| formula | symmetry | functional | remark | ΔH_mix relative to Sb6TeO12 (R-3) and Lu6TeO12 (R-3) [meV atom⁻¹] |
|---|---|---|---|---|
| LuSb5TeO12 | P1 | SOGGA11 | doubtful: it includes the strain energy of another functional's geometry | 54.45 |